{"formula": "ScV2Pd9", "sg": "P4/mmm", "xc": "r²SCAN", "shortest V–Pd bond length [Å]": 2.71, "d_NN(Pd–Pd) [Å]": 2.74, "shortest Sc–Pd bond length [Å]": 2.76}
{"formula": "Fe2PaTiO6", "sg": "P1", "xc": "r2SCAN+U", "magnetic polarization J [T]": 0.096}
{"formula": "C13H12ClN3O3S", "sg": "P-1", "xc": "r2SCAN+rVV10", "shortest C–Cl bond length [Å]": 1.73}
{"formula": "NaHgBrF2", "sg": "P21/m", "xc": "r2SCAN+rVV10", "hole effective mass at 7° from the normal to the bc plane [m_e]": 2.2, "hole effective mass along [010] [m_e]": 4.2, "hole mass 7° off the c-axis [m_e]": 13}
{"formula": "CuPt3O6", "sg": "Cmmm", "xc": "r2SCAN+U", "reflectivity at 450 nm [%]": 35, "reflectivity at 550 nm [%]": 31, "reflectivity at 633 nm [%]": 38, "reflectivity at 650 nm [%]": 38}
{"formula": "La2Sc2Ga2O", "sg": "I4/mmm", "xc": "r²SCAN", "per-atom electron population of the occupied Ga(4s) states": 1.2, "centre of gravity of the occupied Ga 4s states with respect to the Fermi energy [eV]": -6.03, "per-atom electron population of the occupied Ga(4p) states": 2.5, "centre of gravity of the occupied Ga 4p states with respect to the Fermi energy [eV]": -1.37, "per-atom electron population of the occupied O(2p) states": 4.9, "centre of gravity of the occupied O 2p states with respect to the Fermi energy [eV]": -6.09}
{"formula": "Ca2Pt4InSi3", "sg": "P-4m2", "xc": "r²SCAN", "principal EFG component V_zz at the Ca site [×10²¹ V/m²]": 1.62, "EFG asymmetry (Ca)": 0.17, "magnitude of the Ca quadrupole coupling constant [MHz]": 1.60, "position of the highest-frequency peak in the calcium NQR spectrum [MHz]": 0.341, "principal EFG component V_zz at the In site [×10²¹ V/m²]": -7.23, "EFG asymmetry (In)": 0.00}
{"formula": "Sr2Pd2Al", "sg": "Fdd2", "xc": "r²SCAN", "stiffness coefficient c11 [GPa]": 79.3, "stiffness coefficient c12 [GPa]": 45.2, "stiffness coefficient c13 [GPa]": 35.6, "stiffness coefficient c22 [GPa]": 92.0, "stiffness coefficient c23 [GPa]": 38.9, "stiffness coefficient c33 [GPa]": 78.6}
{"formula": "Cr3TeI6Cl", "sg": "P3m1", "xc": "r2SCAN+U+rVV10", "magnetic moment per atom [μ_B/atom]": 0.00}
{"formula": "Cs2KAcCl6", "sg": "P21/c", "xc": "r2SCAN+rVV10", "ΔE_hull [meV/atom]": 46, "atomization energy per atom [eV atom⁻¹]": 3.97, "mass per unit volume [g/cm3]": 3.34, "spin-orbit-corrected formation energy per atom [eV atom⁻¹]": -2.553}
{"formula": "Sc4Pd3Ga", "sg": "R-3m", "xc": "r²SCAN", "imaginary part of the interband dielectric function at 0.5 eV": 117, "imaginary part of the interband dielectric function at 0.75 eV": 42, "imaginary part of the interband dielectric function at 1 eV": 19, "imaginary part of the interband dielectric function at 1.25 eV": 11, "imaginary part of the interband dielectric function at 1.5 eV": 8.0, "imaginary part of the interband dielectric function at 2 eV": 7.4}
{"formula": "RbIn(SeO3)2", "sg": "Pnma", "xc": "r²SCAN", "K_0 [GPa]": 36}
{"formula": "K3NaNp2S6", "sg": "C2/m", "xc": "r2SCAN+rVV10", "centroid of the occupied S 3p PDOS (E_VBM = 0) [eV]": -1.81}
{"formula": "CaYPd4Ga2", "sg": "P-6m2", "xc": "r²SCAN", "width of the hyperbolic frequency range [eV]": 0.00, "⟨ε_2^inter⟩ (800–2500 nm)": 28}
{"formula": "Au8Sn2Bi", "sg": "C2/m", "xc": "r²SCAN", "density of states at the Fermi level with spin-orbit coupling [per eV per atom]": 0.38}
{"formula": "C6H6CuN5", "sg": "Pmmn", "xc": "r2SCAN+rVV10", "principal EFG component V_zz at the Cu site [×10²¹ V/m²]": 0.87, "EFG asymmetry (Cu)": 0.49, "magnitude of the Cu quadrupole coupling constant [MHz]": 4.64, "position of the highest-frequency peak in the copper NQR spectrum [MHz]": 2.41}